Calculations on Mg2MnI3Br3 [P1] with r²SCAN+rVV10 yield a theoretical density of 4.350 g/cm^3, a mean NN distance of 2.739 angstrom, a lattice parameter along the a axis of 6.691 angstrom, a lattice parameter b of 6.893 angstrom, a unit-cell edge length c of 6.914 angstrom and a mean interatomic distance between iodine and its 3 nearest neighbouring atoms of 2.892 angstrom.
With r²SCAN+D3(BJ), we obtain for orthorhombic Bi4Pd3NiZr4 [#42] a theoretical density of 9.312 g/cm^3, a mean NN distance of 2.706 angstrom, a lattice parameter along the a axis of 6.519 angstrom, a lattice parameter b of 8.440 angstrom, a unit-cell edge length c of 20.47 angstrom and a mean interatomic distance between nickel and its 9 nearest neighbouring atoms of 2.740 angstrom.